With DFT-PBEsol, we obtain for As2Mg4PRb in P4/mmm (remark: doubtful) an electron effective mass of 0.37 m_e.

Calculations on brookite O2Ti in Pbca (+5.4% shear strain between [001] and [100]) with mBJ yield an electron effective mass of 1.91 m_e. Measurements on unstrained O2Ti (anatase, I41/amd) find an electron mass of 1 m_e (smallest effective mass, slightly oxygen-deficient).

With r2SCAN+D3(BJ), we obtain for C20H14N2 in P-1 (remark: doubtful: the cell isn't fully relaxed) an electron effective mass of 2.84 m_e.

With DFT-PBEsol, we obtain for C2H8Cl2N4S2Zn in P-1 (remark: doubtful) an electron effective mass of 6.56 m_e.

Calculations on C6H4ClN3 in P-1 with optPBE-vdW (remark: doubtful) yield an electron effective mass of 4.03 m_e.

With r2SCAN+rVV10, we obtain for C10H22Cl4Se2Sn in C2/c (at 2 GPa) an electron effective mass of 3.24 m_e.

Calculations on 1:2 ordered perovskite Ba3Nb2NiO9 (-1.5% uniaxial strain along [11-20]) with DFT-PBEsol (remark: doubtful) yield an electron effective mass of 1.00 m_e.

Calculations on ilmenite-type CdO3Sn (-2.4% uniaxial strain along [1-100]) with DFT-PBEsol yield an electron effective mass of 0.17 m_e.